Computed values

[B3LYP-D4/C-PCM] intermediate in the aqueous cleavage of the Ge-F bond of [GeF4-F]⁻ by water (helped by HF), 3 further explicit waters, etchant at 1 mol/L, associative path; at this point: adduct: distance between the central Ge and the leaving F = 1.850 Å, germanium–oxygen distance in the new bond = 1.970 Å, bond angle between the newly attached and departing groups = 89 °
[ωB97X-D3(BJ)] gaseous GeFI2⁻, singlet, anion of: fluorodiiodogermyl radical: germanium–fluorine distance = 1.798 Å, Ge–I distance (center to ligand) = 2.670 Å, angle subtended at Ge by F and I = 96 °, angle between two Ge–I bonds = 98 °
[PBE0-D3(BJ)] gaseous GeFCl3: coordination bond length Ge-F, central atom to ligand = 1.706 Å, coordination bond length Ge-Cl, central atom to ligand = 2.103 Å, intrinsic atomic orbital partial charge on the central germanium = 1.28 e, QTAIM atomic charge q(Ge) at the central atom = 2.17 e
[B3LYP-D4/C-PCM] the first transition state in the aqueous cleavage of the Ge-F bond of [GeF5-F]²⁻ by water, 3 further explicit waters, in pure water, dissociative path; at this point: Ge-F breaks (remark: continuum solvation is poor at so high a charge): distance between the central Ge and the leaving F = 3.258 Å, abs(ν_imag) = 68 cm⁻¹
[ωB97X-D3(BJ)] gaseous GeF4(thf), name: tetrafluoro(tetrahydrofuran)germanium: Ge–F distance (center to ligand) = 1.727 Å, germanium–oxygen distance = 2.090 Å, minimum F-Ge-F angle = 97 °, maximum F-Ge-F angle = 121 °, minimum F-Ge-O angle = 82 °, largest ∠F–Ge–O = 179 °
[B3LYP-D4/C-PCM] the intermediate in the aqueous cleavage of the Ge-F bond of [GeF4-F]⁻ by acid hydrolysis with H3O⁺, 3 further explicit waters, etchant at 1 mol/L, associative path; at this point: adduct: distance between the central Ge and the leaving F = 1.843 Å, germanium–oxygen distance in the new bond = 2.010 Å, bond angle between the newly attached and departing groups = 88 °
[ωB97X-D3(BJ)] gaseous GeFCl3⁺, doublet, cation of: trichlorofluorogermane: germanium–fluorine distance = 1.680 Å, minimum Ge–Cl distance between central atom and ligand = 2.042 Å, max. central atom-ligand distance d(Ge-Cl) = 2.166 Å, minimum Cl-Ge-Cl angle = 77 °, maximum Cl-Ge-Cl angle = 118 °, minimum Cl-Ge-F angle = 110 °